Calculated properties

According to r2SCAN+D3(BJ)-ATM, a neutral V_Sb center (site 1 of 7) in In₂Ga₅Sb₇ [R3m] (42-site supercell, all Δμ = 0 relative to the elemental phases) (remark: doubtful: it includes the strain energy of another functional's geometry) has a formation energy of 3.39 eV.
According to mBEEF, a neutral V_Ti center (site 1 of 3) in Ti₃CrAl₂C₂ [P3m1] (32-site supercell, all Δμ = 0 relative to the elemental phases) (remark: doubtful: it includes the strain energy of another functional's geometry) has a formation energy of 3.96 eV.
At the PET-OMat-S (machine-learned potential) level, a neutral Se-on-Ag antisite (site 2 of 2) in Rb2Ag2ZrSe2Te2 [C2] (36-atom cell, from the pure elements) shows a formation energy of 1.14 eV.
At the optB88-vdW level, a neutral V_Sn center (next to 3 Ge and 1 Sn) in ordered Sn₀.₂₅Si₀.₂₅Ge₀.₅ [Pm] (32-site supercell, all Δμ = 0 relative to the elemental phases) (remark: doubtful: it includes the strain energy of another functional's geometry) shows a formation energy of 1.30 eV.
According to r2SCAN meta-GGA, a neutral Mg-on-Ni antisite in Mg2Ni3B [R-3m] (24-atom cell, from the pure elements) has a formation energy of 1.41 eV.
According to r2SCAN+D3(BJ), a neutral V_In center (4-fold site) in In₂GaAlO₆ [P1] (30-site supercell, all Δμ = 0 relative to the elemental phases) (remark: doubtful: it includes the strain energy of another functional's geometry) has a formation energy of 8.32 eV.
At the r2SCAN meta-GGA level, a neutral V_Rh center (site 1 of 3) in Ti₄Rh₅Cu [P4/mmm] (40-site supercell, all Δμ = 0 relative to the elemental phases) shows a formation energy of 2.10 eV.
According to OFR2, a neutral V_Pt center (site 1 of 5) in ordered Ta₀.₅Nb₀.₅Pt₇ [P4/mmm] (32-site supercell, all Δμ = 0 relative to the elemental phases) (remark: doubtful: it includes the strain energy of another functional's geometry) has a formation energy of 0.88 eV.
At the HSE06 hybrid DFT level, a neutral V_In center (site 2 of 2) in YScInN₃ [C2] (48-site supercell, all Δμ = 0 relative to the elemental phases) (remark: doubtful: it includes the strain energy of another functional's geometry) shows a formation energy of 6.52 eV.
At the r2SCAN meta-GGA level, a neutral Seᵢ center in Sr₂YAgSe₄ [P2/m] (32-site supercell, all Δμ = 0 relative to the elemental phases) shows a formation energy of 1.03 eV.
According to DFT (PBEsol), a neutral Sb_Ca center in Ca₂Pd₄InSb₃ [P-4m2] (30-site supercell, all Δμ = 0 relative to the elemental phases) has a formation energy of 2.59 eV.
At the DFT (PBEsol) level, a neutral V_Ba center (12-fold site) in Ba₃Nb₂S₇ [I4/mmm] (24-site supercell, all Δμ = 0 relative to the elemental phases) shows a formation energy of 5.21 eV.